Computed values

## 4H-SiC, Ta_i, 4H polytype, +3 charge state, defect concentration 1×10²⁰ cm⁻³, free-carrier scattering neglected, directionally averaged
r2SCAN + T-matrix and Boltzmann transport results
remark: this method missed its lab check on dopants that give free carriers; the defect's scattering is probably a little low
lattice thermal conductivity κL at 300 K with the defect modeled as a massless force-constant perturbation: 207 W/mK

## B1 MgO, vanadium-for-Mg substitution, charge state +1, 2 unpaired electrons, free-carrier scattering neglected, defect concentration 1 × 10²⁰ cm⁻³
PBEsol (partly with r2SCAN force constants) + T-matrix and Boltzmann transport results
remark: the same calculation in r2SCAN missed its lab check on dopants that give free carriers; the defect's scattering is probably a little low; leaves out scattering by the defect's spin or reorientation; sensitive to a small gap between the defect's levels
κL (300 K, defect IFC perturbation only): 50.3 W/mK

## beta-Ga2O3 in C2/m, No. 12, Pd_Ga, octahedral Ga site, +1 charge state, free-carrier scattering neglected, defect concentration 1×10²⁰ cm⁻³, directionally averaged
PBEsol (partly with r2SCAN force constants) + T-matrix and Boltzmann transport results
remark: the same calculation in r2SCAN missed its lab check on dopants that give free carriers; the defect's scattering is probably a little low
300 K lattice thermal conductivity with phonon MFPs boundary-limited to 20 nm: 5.52 W/mK
300 K lattice thermal conductivity with phonon MFPs boundary-limited to 100 nm: 8.91 W/mK
300 K lattice thermal conductivity with phonon MFPs boundary-limited to 1000 nm: 13.4 W/mK

## ZnInGaO4 in R3m, No. 160, Mn_Ga, 1 × 10²⁰ neutral defects per cm³, each with 4 unpaired electrons, ordered configuration, averaged over crystal directions
PBEsol (partly with r2SCAN force constants) + T-matrix and Boltzmann transport results
remark: the same calculation in r2SCAN missed its lab check; leaves out scattering by the defect's spin or reorientation; the real, disordered material conducts heat much less well
300 K lattice thermal conductivity with phonon MFPs boundary-limited to 20 nm: 5.31 W/mK
300 K lattice thermal conductivity with phonon MFPs boundary-limited to 100 nm: 9.43 W/mK
300 K lattice thermal conductivity with phonon MFPs boundary-limited to 1000 nm: 15.8 W/mK

## diamond cubic Si in Fd-3m, interstitial Ru, neutral, 2 unpaired electrons, 1e20 defects/cm³
r2SCAN + T-matrix and Boltzmann transport results
remark: this method missed its lab check; leaves out scattering by the defect's spin or reorientation
lattice thermal conductivity κL at 300 K with the defect modeled as a massless force-constant perturbation: 128 W/mK

## zinc-blende ZnSe in F-43m, No. 216, Sb_Zn, charge state +1, free-carrier scattering neglected, defect concentration 1 × 10²⁰ cm⁻³
HSE06 (partly with r2SCAN force constants) + T-matrix and Boltzmann transport results
remark: the same calculation in r2SCAN missed its lab check on dopants that give free carriers; the defect's scattering is probably a little low; from a small supercell, whose images affect the defect strongly
300 K lattice thermal conductivity with phonon MFPs boundary-limited to 20 nm: 3.17 W/mK
300 K lattice thermal conductivity with phonon MFPs boundary-limited to 100 nm: 5.17 W/mK
300 K lattice thermal conductivity with phonon MFPs boundary-limited to 1000 nm: 7.08 W/mK

## cubic In2O3, Ni_i, charge state +2, 2 unpaired electrons, free-carrier scattering neglected, defect concentration 1 × 10²⁰ cm⁻³
HSE06 (partly with r2SCAN force constants) + T-matrix and Boltzmann transport results
remark: the same calculation in r2SCAN missed its lab check on dopants that give free carriers; the defect's scattering is probably a little low; leaves out scattering by the defect's spin or reorientation
300 K lattice thermal conductivity with phonon MFPs boundary-limited to 20 nm: 3.29 W/mK
300 K lattice thermal conductivity with phonon MFPs boundary-limited to 100 nm: 5.23 W/mK
300 K lattice thermal conductivity with phonon MFPs boundary-limited to 1000 nm: 8.66 W/mK

## wurtzite ZnO, Cr_Zn, charge state +2, 2 unpaired electrons, free-carrier scattering neglected, directionally averaged
r2SCAN + T-matrix and Boltzmann transport results
remark: this method missed its lab check on dopants that give free carriers; the defect's scattering is probably a little low; leaves out scattering by the defect's spin or reorientation
lattice thermal conductivity (LTC) with 1 × 10^17 defects/cm^3 at T = 300 K: 48.1 W/mK
kL (300 K, defect conc. 1e18 cm⁻³): 47.9 W/mK
lattice heat conductivity for 1 × 10¹⁹ defects per cubic centimeter at 300 K: 46.3 W/mK
lattice thermal conductivity at 300 K for a defect concentration of 1 × 10²⁰ cm⁻³: 36.4 W/mK
phonon heat conductivity for 1 × 10²¹ defects per cubic centimeter at 300 K: 17.4 W/mK

## BN in F-43m, No. 216, Zn_i, electrically neutral
PBEsol (partly with r2SCAN force constants) + T-matrix and Boltzmann transport results
remark: the same calculation in r2SCAN missed its lab check; rough, as it's largely extrapolated to long waves; from a small supercell, whose images affect the defect strongly
phonon heat conductivity for 1 × 10²¹ defects per cubic centimeter at 300 K: 56.7 W/mK

## wurtzite AlN in P63mc, No. 186, As_i, charge state 0, 1 unpaired electron, isotropic average
r2SCAN + T-matrix and Boltzmann transport results
remark: this method missed its lab check; leaves out scattering by the defect's spin or reorientation; rough, as it's largely extrapolated to long waves
phonon heat conductivity for 1 × 10²¹ defects per cubic centimeter at 300 K: 29.9 W/mK

## alpha-Al2O3, Fe_Al, orientation-averaged, defect charge +1, spin moment 2 μB, concentration 1·10²⁰ cm⁻³, neglecting scattering by free electrons and holes
HSE06 (partly with r2SCAN force constants) + T-matrix and Boltzmann transport results
remark: the same calculation in r2SCAN missed its lab check on dopants that give free carriers; the defect's scattering is probably a little low; leaves out scattering by the defect's spin or reorientation; the change in the bonds probably reaches beyond the atoms calculated
300 K lattice thermal conductivity with phonon MFPs boundary-limited to 20 nm: 11.7 W/mK
300 K lattice thermal conductivity with phonon MFPs boundary-limited to 100 nm: 18.9 W/mK
300 K lattice thermal conductivity with phonon MFPs boundary-limited to 1000 nm: 27.8 W/mK

## beta-Si3N4, Zn_Si, zero charge, 2 unpaired e⁻, directional avg.
PBEsol (partly with r2SCAN force constants) + T-matrix and Boltzmann transport results
remark: the same calculation in r2SCAN missed its lab check; leaves out scattering by the defect's spin or reorientation; may not be converged in the phonon mesh; this method makes the pure crystal's conductivity far too high; the force constants are rough; sensitive to a small gap between the defect's levels
lattice thermal conductivity (LTC) with 1 × 10^17 defects/cm^3 at T = 300 K: 162 W/mK
kL (300 K, defect conc. 1e18 cm⁻³): 156 W/mK
lattice heat conductivity for 1 × 10¹⁹ defects per cubic centimeter at 300 K: 119 W/mK
lattice thermal conductivity at 300 K for a defect concentration of 1 × 10²⁰ cm⁻³: 53.6 W/mK

## wurtzite GaN in P63mc, Re on Ga's site, charge +2, 2 unpaired electrons, no free-carrier scattering, 1e20 defects/cm³
r2SCAN + T-matrix and Boltzmann transport results
remark: this method missed its lab check on dopants that give free carriers; the defect's scattering is probably a little low; leaves out scattering by the defect's spin or reorientation
phonon thermal conductivity normal to the c-axis at 300 K: 91.3 W/mK
κph(300 K) along c: 86.6 W/mK